Computed values

r2SCAN predicts that La2CuGa (space group Pmmn, no. 59) has a reflectance at 450 nm of 56 %, a reflectance at 550 nm of 58 %, a reflectance at 633 nm of 64 % and a reflectance at 650 nm of 64 %.
r2SCAN predicts that Mo4BeB3 (space group Pmm2, no. 25) has a reflectance at 450 nm of 47 %, a reflectance at 550 nm of 51 %, a reflectance at 633 nm of 54 % and a reflectance at 650 nm of 55 %.